DFT results

Q: What does LAK ΔSCF on r²SCAN geometries give for an In atom (with a share of the trapped electrons; neighbours O at 2.13, 2.25 and 2.27 Å; nearest metal Zn at 3.07 Å; 2.42 Å from the defect) at interstitial H (charge -1; as a hydroxyl; nearest metals In at 2.4 Å, Zn at 2.5 Å, Zn at 2.5 Å, In at 2.6 Å and Zn at 3.4 Å) in a-InZnO (In:Zn = 1:2) (remark: not checked against measurements; a learned potential made the glass; it may ionize in a larger cell; metals trap two of the electrons, and in HSE06 such forms are almost never as stable as charge +1; without the cell's charged background, about 0.2 eV higher per unit of positive charge)?
A: The In 3d XPS binding energy shift vs. the mean over In atoms in the defect-free film is -0.42 eV.

Q: What does transition-state theory on ωB97M-V//r²SCAN+rVV10 give for the reaction GaCH3(g) + H* → GaH(CH3)* (insertion in a surface bond) at a surface Ge atom on hydrogen-covered germanium (001) 2×1 surface (lateral cell area of 2.56 nm²) (remark: not checked against measurements; a lower path may exist)?
A: The log10 of the gas-surface reaction rate in s⁻¹ per free site at a reactant gas pressure of 1 Torr and 300 °C is -3.9, the log10 of the gas-surface reaction rate in s⁻¹ per free site at a reactant gas pressure of 1 Torr and 400 °C is -2.9, the log10 of the gas-surface reaction rate in s⁻¹ per free site at a reactant gas pressure of 1 Torr and 500 °C is -2.2, the common logarithm of the rate constant in s⁻¹ for the adsorbed reactant to cross the barrier at 300 °C is 4.0, the common logarithm of the rate constant in s⁻¹ for the adsorbed reactant to cross the barrier at 400 °C is 5.2 and the common logarithm of the rate constant in s⁻¹ for the adsorbed reactant to cross the barrier at 500 °C is 6.1.

Q: What does PBEsol on rescaled r²SCAN geometries give for the C-H pair (interstitial C and interstitial H) in AlRu (Pm-3m, no. 221) (CsCl prototype, 108-site supercell, pair distance 2.84 Å, 1 common host neighbour, C coordinated by 2 Al and 4 Ru, H by 2 Ru and 2 Al) (remark: not checked against measurements)?
A: The binding energy (positive for attraction) is -0.055 eV.

Task: estimate the rev-vdW-DF2 result for HI on the (111) surface of rhodium precovered with 3.0 PF₃ species per nm² (lateral cell area: 1.01 nm²).
Answer: minimum adsorbate–surface I–Rh distance 2.65 angstrom and I-H bond length of the adsorbed species 1.69 angstrom

Q: What does r²SCAN on r²SCAN+rVV10 geometries give for a surface O atom (bonded to Si, and to Si of the adsorbate; 0.1 Å above the adsorbate-free surface's top heavy atom) beside the adsorbed product of the step O-SiH2(SiH3)* + O3 → O-SiH(SiH3)(OOOH)* (earlier: Si3H8 binds at O-H and loses SiH3 as SiH4) on SiO₂(101) (α-cristobalite, single SiOH: 4.9 nm⁻²) (0.61 nm⁻² coverage) (remark: the product may have lower forms)?
A: The initial-state Bader charge of O (no core hole) is -1.63 e and the Q_Bader of O (final state, incl. core-hole charge) is -0.92 e.

Q: What does optB86b-vdW on r²SCAN geometries give for Al-site Zr (Zr_Al) in AlOs (Pm-3m, no. 221) (rich limits from the elemental reference phases or the onset of spontaneous vacancy formation, neglecting secondary compound phases) (remark: not checked against measurements)?
A: The Zr impurity formation energy in the Os-rich limit, referenced to bulk Zr is -0.92 eV and the Zr impurity formation energy in the Al-rich limit, referenced to bulk Zr is -0.18 eV.

Task: estimate the r2SCAN meta-GGA result for Ca,W-codoped polar orthorhombic HfO₂ (Pca2₁) with 6.25% Ca and 6.25% W on the cation sites (unstressed, one Hf₂₈Ca₂W₂O₆₄ SQS, uniform polarization inversion, SA-type oxygen displacement across the cation planes, Pbcm structure on the path) (remark: not checked against measurements).
Answer: polarization reversal barrier 162.9 meV per formula unit, ΔE between final and initial polarization states, E_final − E_initial, with dopants kept on their original sites 1.2 meV per formula unit and P_s = ΔP/2 along the c axis 69.7 μC/cm²

Task: estimate the rev-vdW-DF2 result for interstitial B inside the layer in free-standing monolayer InSe (remark: the same atoms are lower as another defect; not checked against measurements).
Answer: binding energy of the free neutral atom to the sheet (positive if bound) 2.51 eV